HSE gives MgZn2S3 [P3m1, no. 156] a calculated direct band gap of 3.513 eV.

r²SCAN predicts that LaAuSe2 [Pnnm, no. 58] ((010)-plane biaxial strain: -3%) has a strain energy Es of 5.631 meV/atom and an average of the two in-plane principal stresses (tension taken as positive) of -1.067 GPa.

GFN1-xTB (tight binding) gives ordered Si0.5Ge0.5 [P2_1, no. 4] (uniaxial strain ∥ [100]: -3%) a calculated direct band gap of 0.917 eV.

HSE gives CdZn4Se4Te [Imm2, no. 44] (pressurized to 0.5 GPa) a lattice parameter along the a axis of 4.127 Å, a unit cell dimension b of 4.146 Å, a unit cell dimension c of 29.39 Å, a density ρ of 5.400 g cm⁻³, an average nearest-neighbor distance ⟨dNN⟩ of 2.510 Å and a minimum first-shell distance around Se of 2.477 Å.

GGA-PBEsol predicts that MgY2Li [P4mm, no. 99] has a C13 of 29.38 GPa, a C33 of 48.94 GPa, a C44 of 19.29 GPa, an intraband plasma frequency ωp (isotropic average) of 3.142 eV, a basal-plane Drude plasma energy ħω_p of 3.339 eV and a Drude plasma frequency for light polarized along c of 2.705 eV.

optB88-vdW gives Ba2Sr2Mg4Si3Ge [I4mm, no. 107] (remark: doubtful: it includes the strain energy of another functional's geometry) a ΔHf of -0.48 eV atom⁻¹.

HSE gives YRhC2 [Amm2, no. 38] (uniaxially strained by +2% along [010], zero transverse strain) (remark: without LO-TO splitting) a highest optical phonon frequency at Γ of 1469 cm^-1.

HSE06+BSE predicts that Ge2N2O [Cmc2_1, no. 36] ((001)-plane biaxial strain: -0.8%) has an index of refraction n at a wavelength of 589 nm accounting for electron-hole attraction of 2.029. When Ge2N2O (phase not stated) is measured, the refractive index is 1.8 (film, GeO2 layer nitrided by long ammonia anneal).

r2SCAN+D3(BJ)-ATM predicts that LiYCl4 [C2/m, no. 12] (uniaxial strain ∥ [010]: +1%) has a volume per atom of 25.2 Å3/atom.

HSE gives stannite Cu2CdSnSe4 [I-42m, no. 121] (biaxially strained by -3.6% in the (100) plane, cell otherwise fixed) a calculated direct band gap of 0.789 eV, a strain energy Es of 27.41 meV/atom and an average of the two in-plane principal stresses (tension taken as positive) of -5.276 GPa. Experimentally, unstrained Cu2CdSnSe4 (tetragonal, I-42m) has a band gap of 0.89 eV.

PET-OMat-S (machine-learned potential) gives Cu2InGaSeS3 [Cm, no. 8] a polycrystalline transverse sound velocity of 2.433 km/s and a Debye temperature from elastic constants of 292.9 K.

SCAN+rVV10 predicts that Sc2InGaN4 [R3m, no. 160] (uniaxially strained by +2.4% along [0001], zero transverse strain) has a strain energy Es of 7.836 meV/atom and a tension-positive uniaxial stress of 10.13 GPa.

GGA-PBEsol predicts that MgCu2SiS4 [Pmn21] (+0.5% biaxial strain in the (001) plane) has a lowest zone-center optical phonon frequency (negative if imaginary) of 58.25 cm^-1, an orientationally averaged electronic relative permittivity εr,∞ of 6.887 and a mean long-wavelength refractive index of 2.624.

HSE predicts that CaIrAu [Imma, no. 74] (remark: doubtful: it includes the strain energy of another functional's geometry) has a ΔHf of -0.44 eV atom⁻¹.

GGA-PBEsol predicts that Rh2NiIn4 [I4/mmm, no. 139] (remark: without LO-TO splitting) has a highest optical phonon frequency at Γ of 232 cm^-1.

r²SCAN gives NH4At [Imm2, no. 44] ((001)-plane biaxial strain: -2%) a volume per atom of 16.9 Å3/atom.